r2SCAN gives a Zn atom (bonded to 4 O; 2.67 Å from the defect) at an O vacancy holding one H (charge -1; as H on metal; the missing O was bonded to 1 In, 1 Ga and 2 Zn; nearest metals Ga at 1.9 Å, In at 2.2 Å, Zn at 2.2 Å, Zn at 2.7 Å and Zn at 3.6 Å) in amorphous InGaZnO4 (cooled at 270 K/ps) (remark: such values missed their lab check; a learned potential made the glass; it may ionize in a larger cell; metals trap two of the electrons, and in HSE06 such forms are almost never as stable as charge +1) a zinc-67 quadrupolar coupling C_Q of -32.6 MHz and an EFG asymmetry parameter η of 0.83.
optB88-vdW//rev-vdW-DF2 gives the conversion of adsorbed CH$_{3}$CO and adsorbed oxygen into adsorbed CH$_{2}$CO and adsorbed OH on Co(0001) (remark: the same calculation in rev-vdW-DF2 missed its lab check) an E$_{TS}$ − E$_{IS}$, with the reactants adsorbed separately as the initial state of 1.22 eV.
LAK on r²SCAN geometries predicts that 4H-SiC (P63mc) at a substitutional Te doping level of 7.6×10²⁰/cm³ (1.56% of Si lattice sites) (periodic array of neutral dopants, site beside 4 C (hexagonal), at the undoped r2SCAN lattice, site symmetry 3m, no spin-orbit coupling) (remark: not checked against measurements; another form is close in energy, and other methods may prefer it) has a VBM energy of the doped crystal relative to the pristine VBM, after alignment at the host cores of -0.028 eV, a spectral weight P$_{Km}$(k) of the valence band edge state of 99 %, a projection of the VBM state onto Te of 0.5 %, a host-core-aligned shift of the conduction band minimum (CBM) with doping of -0.022 eV, a Bloch spectral weight of the CB edge of 84 % and a percentage contribution of tellurium to the conduction band minimum (CBM) of 3.8 %.
r²SCAN+rVV10 predicts that P42/nmc-phase HfO$_{2}$ whose cation sites are 6.25% Sc and whose O sites are 1.56% vacant, the vacancies compensating the dopant (clamped to the polar phase's (001) plane at -1% biaxial strain, in its own lowest orientation, one quasi-random Hf30Sc2O63 cell) has a Q$_{Bader}$(Sc), mean of 2.13 e, a Q$_{Bader}$(Hf), mean of 2.73 e and a Q$_{Bader}$(O), mean of -1.37 e.
rev-vdW-DF2 gives an ordered monolayer of the thiol C8H18S (R-SH → RS* + ½ H2, R = octyl) on adsorbate-free Ag(111) surface (3.97 molecules per nm², 2 per cell) (remark: this kind of calculation missed its lab check; without the metal adatoms that real thiolates bind) a film thickness from the topmost atom of the uncoated substrate to the topmost atom of the monolayer, ignoring hydrogen of 8.9 Å.
binary-encounter-Bethe (BEB) theory on Hartree-Fock orbitals with an ωB97M-V threshold gives gaseous AlH(NMe2)2 (name: bis(dimethylamido)hydridoaluminium) (remark: not checked against measurements) a 70 eV total electron ionisation (EI) cross-section of 18.7 Å², a 100 eV total electron ionisation (EI) cross-section of 18.2 Å², a 200 eV total electron ionisation (EI) cross-section of 14.3 Å², a 500 eV total electron ionisation (EI) cross-section of 8.35 Å² and a 1000 eV total electron ionisation (EI) cross-section of 5.04 Å².
LAK + Boltzmann transport predicts that hcp-Ru(11-20) with post-deposition-annealed Cl, 3.8 atoms/nm² placed at random (mean of 2 samples, 80 Å² surface cell) (remark: the same calculation in r2SCAN missed its lab check; the samples are probably one ordered structure) has a diffusivity of surface scattering, 1 - p (0 if perfectly specular) of 0.782, a dρ/d(1/t) per surface in the thick-film limit, averaged over transport directions of 6.00 μΩ cm nm, a resistivity size-effect coefficient per surface, Δρ × t, thick-film limit, transport along [0001] of 3.07 μΩ cm nm and a resistivity size-effect coefficient per surface, Δρ × t, thick-film limit, transport along [1-100] of 8.93 μΩ cm nm.
PBEsol ΔSCF on r²SCAN+rVV10 geometries gives a surface Ir atom (bonded to H and 9 Ir, and to Si of the adsorbate; 1.1 Å below the adsorbate-free surface's top heavy atom) beside reacted SiH4 (split into SiH2 (on Ir and O) and 2 × H (on Ir)) on Ir(111), with a quarter layer of O in fcc hollows (2×2) (coverage 0.98 per nm²) (remark: its lab check passed, but had no case like this; other products may be lower) an Ir 4f7/2 core-electron binding energy (CEBE) from E$_{F}$ on a scale anchored to one measured line of 60.67 eV and a ΔBE(Ir 4f7/2) vs. the substrate peak of -0.14 eV.
r²SCAN+rVV10//rev-vdW-DF2 gives splitting of chemisorbed C$_{2}$H$_{4}$ into adsorbed CH$_{2}$CH and a hydrogen adatom on Si-terminated Mo$_{3}$Si(110) (remark: the same calculation in rev-vdW-DF2 missed its lab check) a reaction barrier measured from the adsorbed reactant of 0.71 eV and an E$_{a}$,app (from the gas-phase reactant) of -0.17 eV.
RPBE gives the Σ51 (117)[1-10] symmetric tilt grain boundary in fluorite NiSi2 (remark: not checked against measurements; a lower structure may exist; may depend on the cell's size) a grain boundary energy of 0.792 J/m^2.
harmonic transition-state theory on optB88-vdW//rev-vdW-DF2 gives the step in which adsorbed Al(CH$_{3}$)$_{3}$ and adsorbed CuI react to give adsorbed Al(CH$_{3}$)$_{3}$I and adsorbed Cu on Al-terminated θ-CuAl$_{2}$(001) (remark: the same calculation in rev-vdW-DF2 missed its lab check on barriers; the surface itself rearranges; only an estimate, as no saddle converged; further bonds break past the saddle) a log10 of the reverse rate constant in s⁻¹ at 300 °C, per site at unit coverages of 9.5.
r²SCAN+rVV10 gives a free-standing Hf$_{0.5}$Zr$_{0.5}$O$_{2}$ slab (parent phase: tetragonal P42/nmc, orientation: (001), cation layers: 6) (indexed on a 3.6 × 3.6 × 5.2 Å cell, Hf and Zr in alternate planes, at +1.5% biaxial strain, bare, held to its symmetry) (remark: not checked against measurements; keeps its phase only while its symmetry is held) a mean bond length of surface oxygen with 2 cation neighbours of 2.04 Å, a mean Bader charge q$_{B}$ of μ_2-O at the surface of -1.27 e, a mean bond length of surface oxygen with 4 cation neighbours of 2.26 Å and a mean Bader charge q$_{B}$ of μ_4-O at the surface of -1.34 e.
transition-state theory on optB88-vdW//r²SCAN+rVV10 predicts that the reaction O-H* + Hf(MeCp)2Me(OMe) → O-Hf(MeCp)2(OMe)* + CH4 (Hf(MeCp)2Me(OMe) = methoxo(methyl)bis(methylcyclopentadienyl)hafnium) on amorphous TiO$_{2}$ with 4.1×10¹⁴ OH/cm² (1.46 nm² cell, gas at 10 Pa) (remark: r2SCAN+rVV10 missed its lab check on sticking probabilities; one patch of a glass that a learned potential made) has a log10 of net reaction events per site per second at 150 °C, disregarding competing reactions of 4.1, a log10 of net reaction events per site per second at 250 °C, disregarding competing reactions of 4.1, a log10 of net reaction events per site per second at 350 °C, disregarding competing reactions of 4.0 and a log10 of net reaction events per site per second at 450 °C, disregarding competing reactions of 3.3.
HSE06-D3(BJ)//r²SCAN+rVV10 gives the reaction C4H7O2* + H2 → nPrCOOH + H* at a full inhibitor layer of butanoic acid (bound by nPrCOOH + NH2* → C4H7O2* + NH3; 4.3 per nm²) on amorphous Si$_{3}$N$_{4}$ with surface densities of 4.3 NH$_{2}$ and 4.3 NH per nm² (1.16 nm² cell) (remark: r2SCAN+rVV10 missed its lab check on layers' densities and losses; its edge-sharing tetrahedra may be unusually reactive; one patch of a glass that a learned potential made; the slab has a lower form) an activation barrier from the adsorbed state of 1.85 eV, an E$_{TS}$ relative to the separated reactants of 1.74 eV, a ΔE, separated reactants → adsorbed products of 0.22 eV, a reaction energy to the fully separated products, referenced to the separated reactants of 1.02 eV and a byproduct desorption energy, E$_{des}$ of 0.80 eV.
ωB97M-V//PBE0-D3(BJ) gives the gas-phase reaction CoCl → Co + Cl (remark: unsure, as CCSD(T) disagrees) a BDE_298 of 349.8 kJ mol⁻¹, a Δ$_{r}$G (298 K, 1 bar) of 320 kJ mol⁻¹, a Δ$_{r}$G (500 K, 1 bar) of 299 kJ mol⁻¹ and a Δ$_{r}$G (700 K, 1 bar) of 278 kJ mol⁻¹.
RPBE//rev-vdW-DF2 predicts that the reaction Si3H8* + I* → SiH3SiH2SiH2* + HI* on Si-terminated ZrSi2(021) (axes c < a < b) (remark: a pose with a barely broken bond is lower; the barrier may be too low, as DFT didn't follow the whole path) has an E$_{TS}$ − E$_{IS}$, with the reactants adsorbed separately as the initial state of 1.58 eV.